Simulation summary

1. InAu3Pd4 [#139]: r²SCAN N_4d(EF) of Pd in states/(eV·Pd atom) 0.13, N_5d(EF) of Au in states/(eV·Au atom) 0.064, N_5s(EF) of In in states/(eV·In atom) 0.070, N_5p(EF) of In in states/(eV·In atom) 0.21
2. GaZn2Sc [#63]: r²SCAN N_3d(EF) of Sc in states/(eV·Sc atom) 1.05, N_3d(EF) of Zn in states/(eV·Zn atom) 0.012, N_4s(EF) of Ga in states/(eV·Ga atom) 0.014, N_4p(EF) of Ga in states/(eV·Ga atom) 0.27
3. RuCoP [#216]: r²SCAN N_3d(EF) of Co in states/(eV·Co atom) 1.35, N_4d(EF) of Ru in states/(eV·Ru atom) 1.36, N_3p(EF) of P in states/(eV·P atom) 0.15
4. SnCoSe3 [#11]: r2SCAN+rVV10 N_3d(EF) of Co in states/(eV·Co atom) 0.44, N_5s(EF) of Sn in states/(eV·Sn atom) 0.21, N_5p(EF) of Sn in states/(eV·Sn atom) 0.18, N_4p(EF) of Se in states/(eV·Se atom) 0.22
5. U3Ni2P4 [C2/m]: r²SCAN N_6d(EF) of U in states/(eV·U atom) 0.25, N_5f(EF) of U in states/(eV·U atom) 1.20, N_3d(EF) of Ni in states/(eV·Ni atom) 0.65, N_3p(EF) of P in states/(eV·P atom) 0.19
6. NbB2 [#141]: r²SCAN N_4d(EF) of Nb in states/(eV·Nb atom) 0.73, N_2p(EF) of B in states/(eV·B atom) 0.12
7. YLa2CaSe4 [#10]: r2SCAN+rVV10 N_3d(EF) of Ca in states/(eV·Ca atom) 0.22, N_5d(EF) of La in states/(eV·La atom) 0.98, N_4f(EF) of La in states/(eV·La atom) 0.19, N_4d(EF) of Y in states/(eV·Y atom) 0.67, N_4p(EF) of Se in states/(eV·Se atom) 0.068
8. Ag2Ti [#129]: r²SCAN N_3d(EF) of Ti in states/(eV·Ti atom) 0.81, N_4d(EF) of Ag in states/(eV·Ag atom) 0.046